(131) GdMnCu4 surface [Cmmm]; r2SCAN; work function φ: 3.81 eV
(21-30) Hf3W2Si3B surface [P63/mcm]; r2SCAN; work function φ: 4.43 eV
(105) BaMn2Ge2 surface [I4/mmm]; r2SCAN; work function φ: 3.00 eV
(10-10) Hf5Ge3B surface [P63/mcm]; r2SCAN; work function φ: 4.46 eV